Simulation summary

With r2SCAN, we obtain for ferroelectric Sn2P2S6 a stiffness coefficient c44 of 13.0 GPa, a stiffness coefficient c55 of 11.9 GPa, a stiffness coefficient c66 of 10.6 GPa, a stiffness coefficient c15 of 2.5 GPa, a stiffness coefficient c25 of 1.6 GPa and a stiffness coefficient c35 of 6.0 GPa.